freestanding (001)-oriented monoclinic ZrO2 (P21/c) thin film with a thickness of 6 cation layers, with 1 adsorbed NH3 per face in a 27 Å² surface unit cell by r²SCAN+rVV10 (remark: not checked against measurements; rough) => energy of an S = 1 state with respect to the S = 0 state 4.3 eV
a free-standing (101) film of 5 cation layers cut from tetragonal (P42/nmc) HfO2, indexed on a 3.6 × 3.6 × 5.2 Å cell, with 4 × (O added as a peroxide) on each face per 45 Å² cell by r²SCAN+rVV10 (remark: not checked against measurements; the film left that phase as it relaxed, and what it became depends on the search; rough) => energy of an S = 1 state with respect to the S = 0 state 3.7 eV
free-standing (100) slab of polar orthorhombic (Pca21) Hf0.5Zr0.5O2 with 6 cation layers, c is the polar axis, cation planes alternate between Hf and Zr, top and bottom surfaces each carry 2 excess O as peroxide per cell (26 Å²) by r²SCAN+rVV10 (remark: not checked against measurements; rough) => energy of an S = 1 state with respect to the S = 0 state 3.3 eV
unsupported (10-10) nanosheet of 6 cation layers taken from the wurtzite polymorph of ZnO (P6_3mc), clean surface by r²SCAN+rVV10 (remark: not checked against measurements; rough) => energy of an S = 1 state with respect to the S = 0 state 3.0 eV